DFT results

bond scission of HfS⁺ in vacuum leading to separated Hf⁺ and S; ωB97M-V//ωB97X-D3(BJ) (remark: not checked against measurements; includes a large, rough spin-orbit shift; spin-contaminated; an atom's spin-orbit lowering may be too small); reaction energy for dissociation at 0 K 4.61 eV
gas-phase dissociation SiH(NMe2)2⁺ → Si(NMe2)2⁺ + H; ωB97M-V//ωB97X-D3(BJ) (remark: not checked against measurements); reaction energy for dissociation at 0 K 3.97 eV
Cl loss from gas-phase Zr(SiH3)Cl3⁺ to give rearranged Zr(SiH3)Cl2⁺; ωB97M-V//ωB97X-D3(BJ) (remark: not checked against measurements); reaction energy for dissociation at 0 K 3.22 eV
unimolecular decomposition of the isolated BH(NH2)2 cation to BH(NH2) + NH2⁺; ωB97M-V//ωB97X-D3(BJ) (remark: not checked against measurements); reaction energy for dissociation at 0 K 7.35 eV
the gas-phase dissociation AsHPh⁺ → AsPh⁺ + H; ωB97M-V//ωB97X-D3(BJ) (remark: not checked against measurements); reaction energy for dissociation at 0 K 3.00 eV
gas-phase dissociation AlMe(CF3)⁺ (rearranged) → AlMe⁺ + CF3; ωB97M-V//ωB97X-D3(BJ) (remark: not checked against measurements); reaction energy for dissociation at 0 K 3.83 eV
the gas-phase dissociation CHF2CF2CHF2⁻ (in loosely held pieces) → CHF2CF2⁻ + CHF2, parent molecule: 1,1,2,2,3,3-hexafluoropropane; ωB97M-V//ωB97X-D3(BJ) (remark: not checked against measurements; the ion is at best metastable); reaction energy for dissociation at 0 K 2.24 eV
breakup of the free negative ion PH2(SiH3)⁻ into PH(SiH3)⁻ and H fragments; ωB97M-V//ωB97X-D3(BJ) (remark: not checked against measurements; the ion is at best metastable); reaction energy for dissociation at 0 K 1.00 eV
dissociation of gas-phase MoCl2Br3⁺ into MoClBr3⁺ and Cl; ωB97M-V//ωB97X-D3(BJ) (remark: not checked against measurements; a ground state's spin is unsure); reaction energy for dissociation at 0 K 1.14 eV
gas-phase dissociation NsBu2⁺ (rearranged) → CH3CHNCH(CH3)CH2CH3⁺ + C2H5, parent molecule: di-sec-butylaminyl radical; ωB97M-V//ωB97X-D3(BJ) (remark: not checked against measurements); reaction energy for dissociation at 0 K 4.67 eV
gas-phase dissociation HfCl3(NMe2)⁻ → HfCl3⁻ + NMe2; ωB97M-V//ωB97X-D3(BJ) (remark: not checked against measurements); reaction energy for dissociation at 0 K 3.47 eV
gas-phase fragmentation of the ZrCl(OH)⁻ anion to Cl⁻ and neutral Zr(OH); ωB97M-V//ωB97X-D3(BJ) (remark: not checked against measurements); reaction energy for dissociation at 0 K 2.62 eV